DFT-HSE06 predicts that Zr on Sc's site next to interstitial H in cubic Sc2O3 (Ia-3) (in its lowest form at each charge) (remark: not checked against measurements) has an algebraically smallest eigenvalue of P_ij, the elastic dipole tensor, in the 0 charge state (positive if the crystal expands) of 3.2 eV, an intermediate eigenvalue of the elastic dipole tensor in charge state 0 (positive for lattice expansion) of 4.1 eV and a largest eigenvalue of the defect force-dipole tensor at charge 0 (positive when the defect expands the lattice) of 6.1 eV.